Compound & Symmetry & Theory & Remark & Formation energy from the elements [eV/atom] \\
\hline
hexagonal MnPd$_5$ & #189 & HSE06 & not the ground state & -0.36 \\
Cs2Ti2O5 & C2/m & r2SCAN & - & -2.91 \\